DFT results

substitutional Si_(1−x)Mg_x (Fd-3m, x = 3.12%, [Mg] = 1.5×10²¹ cm⁻³), periodic array of neutral dopants, at the undoped r2SCAN lattice, no spin-orbit coupling by TASK on r2SCAN geometries (remark: not checked against measurements) => calculated EC − EV of the undoped host 1.024 eV
2H-WSe₂ (P63/mmc) doped on the W site to Ti/(Ti + W) = 12.5% (2.0×10²¹ cm⁻³), bulk layered crystal, periodic array of neutral dopants, at the undoped r2SCAN+rVV10 lattice, no spin-orbit coupling by TASK on r2SCAN+rVV10 geometries (remark: not checked against measurements) => calculated EC − EV of the undoped host 1.395 eV
diamond (space group Fd-3m) doped with 0.781 at.% substitutional germanium on carbon sites (1.4×10²¹ atoms/cm³), periodic array of neutral dopants, at the undoped r2SCAN lattice, no spin-orbit coupling by DFT-r2SCAN (remark: not checked against measurements) => calculated EC − EV of the undoped host 4.330 eV, calculated E_LUMO − E_HOMO of the doped cell over the sampled k-points 4.184 eV
SiGe (space group F-43m) doped with Cd to 1.5×10²¹ cm⁻³ (6.25% substitution of Si), ordered alloy, periodic array of neutral dopants, at the undoped r2SCAN lattice, no spin-orbit coupling by LAK on r2SCAN geometries (remark: not checked against measurements) => calculated EC − EV of the undoped host 1.112 eV
Cd-substituted InAlP₂ (P-4m2, 3.12% of In atoms replaced, dopant density 3.4×10²⁰ cm⁻³), ordered alloy, periodic array of neutral dopants, at the undoped r2SCAN lattice, no spin-orbit coupling by TASK on r2SCAN geometries (remark: not checked against measurements; the band edge that is followed isn't the host's outermost in this method) => calculated EC − EV of the undoped host 2.574 eV
2H-MoSe2 (P63/mmc) with I on 1% of the Se sites (3.2×10²⁰ cm⁻³), bulk layered crystal, periodic array of neutral dopants, at the undoped r2SCAN+rVV10 lattice, no spin-orbit coupling by TASK on r2SCAN+rVV10 geometries (remark: not checked against measurements) => calculated EC − EV of the undoped host 1.223 eV
zinc-doped c-BN (F-43m) (Zn on 3.12% of B sites, 2.7×10²¹ Zn atoms per cm³), periodic array of neutral dopants, at the undoped r2SCAN lattice, no spin-orbit coupling by HSE06 on r2SCAN geometries (remark: not checked against measurements) => calculated EC − EV of the undoped host 5.785 eV
InAlP₂ in space group P-4m2 doped to 1.4×10²¹ cm⁻³ with Ge on the P sublattice (6.25% of sites), ordered alloy, periodic array of neutral dopants, at the undoped r2SCAN lattice, no spin-orbit coupling by HSE06 on r2SCAN geometries (remark: not checked against measurements) => calculated EC − EV of the undoped host 2.265 eV
substitutionally Cl-doped w-CdSe (P6₃mc), Cl_Se at 2.78% site fraction of the Se sublattice, 4.9×10²⁰ cm⁻³, periodic array of neutral dopants, at the undoped r2SCAN+rVV10 lattice, no spin-orbit coupling by LAK on r2SCAN geometries (remark: not checked against measurements) => calculated EC − EV of the undoped host 1.469 eV
3C polytype of SiC (F-43m) with vanadium substituting for 6.25% of the silicon at a dopant density of 3.0×10²¹ cm⁻³, periodic array of neutral dopants, at the undoped r2SCAN lattice, site symmetry -42m, no spin-orbit coupling by HSE06 on r2SCAN geometries (remark: not checked against measurements) => calculated EC − EV of the undoped host 2.223 eV
In_Ga-substituted α-Ga₂O₃ (R-3c) at an In fraction of 1.56% on the Ga site, 6.5×10²⁰ cm⁻³, periodic array of neutral dopants, at the undoped r2SCAN lattice, no spin-orbit coupling by TASK on r2SCAN geometries (remark: not checked against measurements) => calculated EC − EV of the undoped host 4.573 eV, calculated E_LUMO − E_HOMO of the doped cell over the sampled k-points 4.566 eV
Tl-substituted 3C-SiC (F-43m, 1.56% of the C sublattice, dopant concentration 7.6×10²⁰ cm⁻³), periodic array of neutral dopants, at the undoped r2SCAN lattice, no spin-orbit coupling by TASK on r2SCAN geometries (remark: not checked against measurements) => calculated EC − EV of the undoped host 1.990 eV
Ga-site-doped GaN (P63mc, [Hg]/([Hg]+[Ga]) = 2.78%, N_Hg = 1.2×10²¹ cm⁻³), periodic array of neutral dopants, at the undoped r2SCAN lattice, no spin-orbit coupling by TASK on r2SCAN geometries (remark: not checked against measurements) => calculated EC − EV of the undoped host 2.987 eV
α-Ga2O3 (R-3c) with H on 4.17% of the O sites (2.6×10²¹ cm⁻³), periodic array of neutral dopants, at the undoped r2SCAN lattice, no spin-orbit coupling by TASK on r2SCAN geometries (remark: not checked against measurements) => calculated EC − EV of the undoped host 4.580 eV